Calculated properties

compound	system	method	remark	result
the reaction CoCl2* + H* → CoCl* + HCl* on Co(0001)	-	rev-vdW-DF2	this method puts whole depositions too far uphill	reaction energy at infinite separation of the adsorbed species 1.87 eV
pristine Ru(0001)	reaction [C6H17N2Si]* + Ru(chd)(CO)3 → [C6H17N2Si]Ru(chd)(CO)2* + CO (Ru(chd)(CO)3 = tricarbonyl(1,3-cyclohexadiene)ruthenium) at a full inhibitor layer of bis(dimethylamino)dimethylsilane (bound by SiMe2(NMe2)2 → SiC6H17N2* + ½ H2; 1.9 per nm²), 1.57 nm² cell	rev-vdW-DF2//r2SCAN+rVV10	not checked against measurements	overall energy change of reaction from isolated reactants to isolated products 1.13 eV
pristine Mo(110)	reaction MoO2Br2 → MoO2Br* + Br* at a full inhibitor layer of (dimethylamino)trimethylsilane (bound by SiMe3(NMe2) → SiC5H14N* + ½ H2; 2.0 per nm²), less one molecule per cell,, 1.54 nm² cell	r2SCAN+rVV10	not checked against measurements; other bonds change too	ΔE, separated reactants → adsorbed products -5.96 eV
the reaction CH2NH* → CHNH* + H* on Si-terminated C54-TiSi2(111)	-	r2SCAN+rVV10//rev-vdW-DF2	not checked against measurements	reaction energy at infinite separation of the adsorbed species 0.16 eV
SiBCN (amorphous, 8 at% H, model formula Si28B24N54C8H10)	reaction Si-N + HF → Si-F + H-N of one molecule with one Si-N bond, lowest found in a search over such bonds	PBE0-D3(BJ) on r2SCAN+rVV10 geometries	the same calculation in r2SCAN+rVV10 missed its lab check on reaction energies; the glass is a bond-switching model; this glass's gap and easiest reactions may be those of defects	ΔE_rxn (vs. free molecule + empty glass, negative = favourable) -2.98 eV
CH3C(CH)CH2* → CH3C(CH)CH* + H* on Al/Rh-terminated RhAl(110)	-	optB88-vdW//rev-vdW-DF2	not checked against measurements	reaction energy at infinite separation of the adsorbed species 0.12 eV
amorphous SiO2 film surface with an areal OH density of 4.1/nm²	reaction C5H9O2* + H* → tBuCOOH at a full inhibitor layer of pivalic acid (bound by tBuCOOH + OH* → C5H9O2* + H2O; 2.8 per nm²), 1.45 nm² cell	rev-vdW-DF2//r2SCAN+rVV10	r2SCAN+rVV10 missed its lab check on layers' densities and losses; one patch of a glass that a learned potential made; the slab has a lower form	reaction energy to the adsorbed products 0.98 eV; energy of reaction to the separated products 1.73 eV; by-product desorption energy 0.75 eV
O transfer from adsorbed cyclo[CH(O)CH2CH2CHCHCH2CH2CH] to the Cu(111) surface to form adsorbed cod	cod: 1,5-cyclooctadiene	r2SCAN+rVV10//rev-vdW-DF2	not checked against measurements	reaction energy at infinite separation of the adsorbed species -0.05 eV